Simulation summary

| formula | case | theory | remark | result |
|---|---|---|---|---|
| cubic ThSe(100)/cubic Na3OCl(100) stack | - | r2SCAN+rVV10 | - | minimum distance across the interface d_min 2.06 Å; dipole-induced potential shift at the interface 1.08 eV |
| I-42d MgGeAs2(101) on I-42d MgGeP2(101), fit 2 | - | r2SCAN+rVV10 with HSE06 band edges | this method missed its lab check | valence band offset ΔEv (positive if lower in MgGeP2) 0.57 eV; conduction band offset ΔEc (positive if lower in MgGeP2) 0.00 eV |
| cubic TbMg(100)/tetragonal Cu2CdGeTe4(001) stack | - | r2SCAN+rVV10 | - | minimum distance across the interface d_min 2.73 Å; dipole-induced potential shift at the interface -1.85 eV |
| Mo2N on an AlGaN2(10-10) substrate | - | r²SCAN | - | interface energy 1.77 J m-2 |
| Al3Sc(111) on a ThH2-type Pt2Si(101) substrate | - | r2SCAN+rVV10 | this method failed its lab check | reversible work per unit area to separate the interface into two free surfaces 3.06 J m-2; work of adhesion (capped at twice the metal surface energy) 3.00 J m-2; Young contact angle θY 0 deg |
| 2D heterostructure ZrNBr/Bi2Te3 | - | r2SCAN+rVV10 with HSE06 band edges | this method failed a lab check: barrier for holes | valence band offset ΔEv (positive if lower in ZrNBr) 1.394 eV |
| orthorhombic SrBi2Ta2O9(100)/cubic Co3O4(100) stack | - | r2SCAN+rVV10 | - | work per unit area to separate the interface into two free surfaces 1.94 J m-2; minimum distance across the interface d_min 1.88 Å; dipole-induced potential shift at the interface 0.64 eV |
| P63/mmc Ta4AlC3(0001) on Pm-3m YMg(111) | - | r2SCAN+rVV10 | - | work per unit area to separate the interface into two free surfaces 3.29 J m-2; minimum distance across the interface d_min 2.92 Å; ΔΦ (Ta4AlC3 relative to YMg) 1.64 eV |
| P in place of Si at the interface of PdSi(001) on Si(111) | 1.3×10¹⁴ per cm² | HSE06 | a nearly equal site gives another shift; the reference site may not be converged; an idealized interface; the same calculation in r2SCAN failed its lab check | dopant segregation energy (interface minus Si bulk) -0.71 eV; E(solute at interface) − E(solute in bulk PdSi) -0.98 eV; partitioning energy (bulk PdSi minus bulk Si) 0.27 eV |
| Cu(111) on a spinel-type MgAl2O4(001) substrate | - | r2SCAN+rVV10 with HSE06 band edges | - | Schottky barrier Φn 3.35 eV |
| AuRe on a-ZrO2 | - | r²SCAN | a learned potential made the glass | work function of the separated electrode 4.693 eV; unrelaxed W_sep 0.614 J m-2 |
| single-layer GaSe in contact with Au(111) | - | r2SCAN+rVV10 with HSE06 band edges | this method failed a lab check: a barrier's change between two contacts, against spectra | Schottky barrier Φn 1.082 eV; Schottky barrier Φp 1.906 eV |